DFT results

Task: estimate the r2SCAN result for NiSi (#62) (MnP prototype, b < a < c setting, uniaxial deformation normal to the (010) plane, in-plane lattice fixed) (remark: past the first instability in r2SCAN).
Answer: lowest phonon frequency (over a small supercell's wavevectors without the translations, negative if imaginary, at 15% tensile strain) -0.73 THz, lowest phonon frequency (over a small supercell's wavevectors without the translations, negative if imaginary, at 18% tensile strain) -2.44 THz and lowest phonon frequency (over a small supercell's wavevectors without the translations, negative if imaginary, at 30% tensile strain) -4.14 THz

Task: estimate the r2SCAN result for LiTaO3 (#161) (isostructural with LiNbO3, stretched biaxially to equal strains in the (11-20) plane, thickness free to change) (remark: past the first instability in r2SCAN).
Answer: lowest phonon frequency (over a small supercell's wavevectors without the translations, negative if imaginary, at 8% biaxial strain) 2.36 THz and lowest phonon frequency (over a small supercell's wavevectors without the translations, negative if imaginary, at 12% biaxial strain) 1.28 THz

Q: What does r2SCAN give for Ag (Fm-3m) (in tension along [111], other stresses relaxed)?
A: The lowest phonon frequency (over a small supercell's wavevectors without the translations, negative if imaginary, at 5% tensile strain) is 1.68 THz and the lowest phonon frequency (over a small supercell's wavevectors without the translations, negative if imaginary, at 7.5% tensile strain) is 1.45 THz.

Task: estimate the r2SCAN result for Mo3Al (#223) (Cr3Si structure, under uniaxial tensile stress along [110]).
Answer: lowest phonon frequency (over a small supercell's wavevectors without the translations, negative if imaginary, at 17.5% tensile strain) 2.21 THz